Relaxed structures from a DFT study of Zn at the Σ11 (113)[1-10] symmetric tilt grain boundary in fcc Al

They can include metastable forms and reference structures, such as a clean host or a free molecule. Learned potentials proposed many of the starting structures, and made any amorphous part.

A bicrystal and its third vector (Al153Zn), relaxed in r2SCAN:
154
Lattice="9.8863 4.6841 0.0008 0 9.3683 -0.0008 0.0032 -0.0023 26.86" pbc="T T T"
Al 2.122 2.364 -0.002
Al 4.947 2.364 -0.001
Al 0.71 7.048 -0.002
Al 3.534 7.048 -0.002
Al 6.359 7.048 -0.001
Al 9.184 7.048 -0.001
Al 7.771 11.732 -0.002
Al 2.121 4.901 1.331
Al 4.946 4.901 1.331
Al 7.771 4.901 1.331
Al 0.71 9.585 1.331
Al 3.534 9.585 1.332
Al 6.357 9.585 1.332
Al 9.183 9.585 1.331
Al 0.71 2.763 2.465
Al 3.534 2.762 2.466
Al 2.121 7.447 2.465
Al 4.947 7.447 2.466
Al 7.771 7.448 2.466
Al 6.359 12.131 2.466
Al 9.184 12.132 2.466
Al 0.709 5.327 3.715
Al 3.534 5.327 3.716
Al 6.359 5.327 3.716
Al 9.183 5.327 3.716
Al 2.121 10.01 3.716
Al 4.946 10.01 3.716
Al 7.77 10.011 3.716
Al 2.122 3.191 4.894
Al 4.946 3.191 4.895
Al 0.709 7.876 4.893
Al 3.534 7.876 4.895
Al 6.359 7.876 4.894
Al 9.183 7.876 4.893
Al 7.771 12.56 4.893
Al 0.71 1.064 6.123
Al 2.121 5.748 6.123
Al 4.947 5.748 6.123
Al 7.772 5.748 6.122
Al 3.534 10.431 6.124
Al 6.358 10.432 6.123
Al 9.182 10.432 6.122
Al 0.709 3.618 7.31
Al 3.534 3.618 7.313
Al 6.358 3.618 7.311
Al 2.121 8.302 7.31
Al 4.946 8.302 7.311
Al 7.771 8.302 7.31
Al 9.183 12.986 7.31
Al 2.122 1.492 8.542
Al 0.71 6.174 8.538
Al 3.534 6.176 8.536
Al 6.358 6.174 8.539
Al 9.183 6.175 8.539
Al 4.945 10.861 8.542
Al 7.771 10.859 8.539
Al 2.123 4.04 9.723
Al 4.944 4.041 9.724
Al 7.768 4.039 9.72
Al 0.709 8.722 9.715
Al 3.533 8.723 9.717
Al 6.358 8.722 9.716
Al 9.185 8.723 9.719
Al 0.707 1.918 10.966
Al 3.535 1.929 10.974
Al 2.125 6.597 10.967
Al 4.944 6.597 10.966
Al 7.769 6.6 10.966
Al 6.362 11.286 10.966
Al 9.186 11.284 10.966
Al 0.724 4.464 12.103
Zn 3.532 4.472 12.074
Al 6.339 4.464 12.104
Al 9.177 4.462 12.099
Al 2.12 9.147 12.096
Al 4.944 9.146 12.097
Al 7.773 9.146 12.099
Al 2.13 2.314 13.427
Al 0.714 6.999 13.429
Al 3.541 7.001 13.419
Al 6.368 6.998 13.429
Al 9.191 6.999 13.429
Al 4.953 11.679 13.427
Al 7.778 11.683 13.429
Al 3.549 4.458 14.703
Al 0.719 4.456 14.762
Al 6.378 4.455 14.763
Al 9.199 4.459 14.762
Al 2.137 9.144 14.76
Al 4.961 9.143 14.761
Al 7.785 9.143 14.762
Al 0.72 1.91 15.894
Al 3.546 1.918 15.884
Al 2.137 6.592 15.882
Al 4.955 6.591 15.883
Al 7.781 6.597 15.894
Al 6.372 11.278 15.894
Al 9.197 11.281 15.894
Al 2.139 4.032 17.131
Al 4.955 4.032 17.131
Al 7.784 4.032 17.144
Al 0.724 8.714 17.142
Al 3.547 8.715 17.139
Al 6.37 8.714 17.143
Al 9.197 8.716 17.144
Al 2.134 1.483 18.316
Al 0.722 6.167 18.316
Al 3.545 6.167 18.313
Al 6.369 6.167 18.317
Al 9.195 6.167 18.319
Al 4.957 10.851 18.316
Al 7.782 10.851 18.319
Al 0.722 3.611 19.544
Al 3.545 3.611 19.544
Al 6.368 3.611 19.545
Al 2.133 8.294 19.545
Al 4.957 8.294 19.546
Al 7.781 8.295 19.548
Al 9.194 12.979 19.548
Al 0.72 1.057 20.734
Al 2.132 5.741 20.734
Al 4.956 5.741 20.734
Al 7.781 5.741 20.735
Al 3.544 10.424 20.734
Al 6.368 10.425 20.734
Al 9.193 10.425 20.735
Al 2.131 3.185 21.963
Al 4.956 3.185 21.964
Al 0.719 7.87 21.963
Al 3.543 7.869 21.964
Al 6.368 7.87 21.964
Al 9.193 7.869 21.964
Al 7.78 12.553 21.964
Al 0.717 5.321 23.14
Al 3.542 5.321 23.141
Al 6.367 5.321 23.141
Al 9.192 5.321 23.142
Al 2.13 10.005 23.14
Al 4.955 10.005 23.141
Al 7.779 10.005 23.142
Al 0.717 2.758 24.391
Al 3.542 2.757 24.392
Al 2.13 7.442 24.391
Al 4.954 7.442 24.392
Al 7.778 7.442 24.392
Al 6.367 12.126 24.392
Al 9.192 12.126 24.392
Al 2.129 4.896 25.526
Al 4.954 4.896 25.526
Al 7.778 4.896 25.525
Al 0.718 9.58 25.525
Al 3.541 9.58 25.526
Al 6.365 9.58 25.526
Al 9.191 9.58 25.525

A bicrystal and its third vector (Al65Zn), relaxed in r2SCAN:
66
Lattice="4.237 4.6841 -0.0007 -4.237 4.6841 -0.0003 -0.0011 -0.003 26.8878" pbc="T T T"
Al -0.705 2.352 0.001
Al 2.119 2.352 0.002
Al 0.708 7.036 0.001
Al -3.532 4.887 1.337
Al -0.707 4.886 1.338
Al 2.117 4.887 1.338
Al -2.118 2.752 2.474
Al 0.705 2.752 2.474
Al -0.706 7.436 2.472
Al -2.119 5.319 3.724
Al 0.705 5.319 3.724
Al 3.53 5.32 3.726
Al -0.707 3.19 4.906
Al 2.118 3.19 4.905
Al 0.706 7.874 4.905
Al 0.705 1.068 6.135
Al -0.707 5.752 6.134
Al 2.118 5.752 6.135
Al -2.119 3.628 7.33
Al 0.705 3.628 7.33
Al -0.707 8.31 7.33
Al -0.707 1.506 8.554
Al -2.119 6.19 8.559
Al 0.706 6.19 8.56
Al -3.535 4.058 9.741
Al -0.707 4.058 9.741
Al 2.121 4.058 9.741
Al 0.702 1.933 10.983
Al -0.707 6.63 10.991
Al 2.122 6.617 10.984
Al -2.131 4.487 12.116
Al 0.717 4.487 12.116
Zn 3.53 4.495 12.089
Al -0.706 2.337 13.437
Al -2.114 7.017 13.443
Al 0.703 7.016 13.443
Al 3.533 4.48 14.723
Al -2.114 4.474 14.781
Al 0.705 4.474 14.781
Al 0.706 1.92 15.9
Al -0.705 6.616 15.9
Al 2.121 6.604 15.9
Al -3.533 4.04 17.148
Al 2.124 4.041 17.147
Al -0.704 4.039 17.155
Al -0.705 1.487 18.33
Al -2.117 6.17 18.331
Al 0.708 6.17 18.331
Al -2.118 3.611 19.56
Al 0.708 3.611 19.559
Al -0.705 8.295 19.559
Al 0.707 1.053 20.755
Al -0.705 5.736 20.757
Al 2.12 5.737 20.755
Al -0.705 3.178 21.986
Al 2.119 3.178 21.985
Al 0.708 7.862 21.985
Al -2.117 5.309 23.165
Al 0.707 5.309 23.165
Al 3.532 5.309 23.165
Al -2.117 2.743 24.417
Al 0.707 2.743 24.418
Al -0.705 7.426 24.417
Al -3.529 4.878 25.551
Al -0.704 4.878 25.552
Al 2.12 4.878 25.552

A bicrystal and its third vector (Al21Zn), relaxed in r2SCAN:
22
Lattice="2.8246 0 -0.0001 1.4123 4.6841 0.0002 -0.0005 0.0013 26.8884" pbc="T T T"
Al 2.12 2.36 0.006
Al 0.708 0.219 1.344
Al 3.532 2.766 2.483
Al 2.12 0.643 3.735
Al 2.12 3.198 4.916
Al 0.708 1.078 6.149
Al 3.532 3.64 7.346
Al 2.12 1.512 8.575
Al 2.12 4.056 9.768
Al 0.707 1.925 11.004
Zn 3.532 4.491 12.098
Al 2.119 2.345 13.422
Al 3.531 4.463 14.723
Al 0.707 1.907 15.876
Al 2.119 4.031 17.123
Al 2.119 1.48 18.306
Al 3.531 3.607 19.539
Al 0.707 1.053 20.742
Al 2.119 3.179 21.975
Al 2.119 0.631 23.156
Al 3.531 2.759 24.412
Al 0.707 0.213 25.552
